Q: What does r²SCAN with spin–orbit coupling give for mobile electrons in CdBeSi2As4 (I-4, #82)?
A: The highest power factor over relaxation time (300 K) is 17 ×10¹⁰ W/(m K² s), the highest power factor over relaxation time (600 K) is 59 ×10¹⁰ W/(m K² s) and the highest power factor over relaxation time (900 K) is 100 ×10¹⁰ W/(m K² s).

Q: What does r²SCAN with spin–orbit coupling give for mobile electrons in magnesium palladium oxide (Mg6PdO8) (Fm-3m, #225)?
A: The highest power factor over relaxation time (300 K) is 11 ×10¹⁰ W/(m K² s), the highest power factor over relaxation time (600 K) is 27 ×10¹⁰ W/(m K² s) and the highest power factor over relaxation time (900 K) is 40 ×10¹⁰ W/(m K² s).

Q: What does r²SCAN with spin–orbit coupling give for mobile holes (h⁺) in magnesium boride (MgB7) (Imma, #74)?
A: The highest power factor over relaxation time (300 K) is 18 ×10¹⁰ W/(m K² s), the highest power factor over relaxation time (600 K) is 36 ×10¹⁰ W/(m K² s) and the highest power factor over relaxation time (900 K) is 50 ×10¹⁰ W/(m K² s).

Task: estimate the r²SCAN with spin–orbit coupling result for electrons in DyCu4In (F-43m) (remark: The undoped crystal's own electrons and holes change the coefficient by 10 μV/K or more up to 10²⁰ per cm³ at 300 K, up to 10²⁰ at 600 K and up to 10²⁰ at 900 K, and the second set's often at heavier doping and lower temperature too. Those values, of which some even have their sign reversed, hang on the overlap, and on giving electrons and holes the same relaxation time. r2SCAN can close a real gap. In the DFT code and without spin-orbit coupling, HSE06 gives these bands no gap).
Answer: highest power factor over relaxation time (300 K) 7.2 ×10¹⁰ W/(m K² s), highest power factor over relaxation time (600 K) 25 ×10¹⁰ W/(m K² s) and highest power factor over relaxation time (900 K) 48 ×10¹⁰ W/(m K² s)